Calculated properties

With MS1, we obtain for Rh3V (space group Pm-3m) (-2.4% uniaxial strain along [001]) a calculated electronic band gap of 0.0 eV. Calculations on AgScY2 (space group P4mm) with PBEsol yield an electronic DOS in a window of about ±0.2 eV centered on the Fermi energy of 1.479 states/eV per atom, an average v_F of 2.278 10⁵ m/s, a shear modulus (VRH average) of 23.08 GPa, an E_VRH of 60.71 GPa, an elastic constant C11 of 83.06 GPa and an elastic constant C12 of 34.86 GPa. Calculations on InLiP (space group P-3m1) with r2SCAN yield a unit-cell edge length a of 4.070 angstrom, a unit cell dimension c of 8.755 angstrom, a crystallographic density D_x of 4.039 g/cm³ and an average distance from each atom to its closest neighbor of 2.575 angstrom. With LDA, we obtain for ordered ScTe0.5S0.5 (space group P63/mmc) an E_f of -1.8 eV/atom.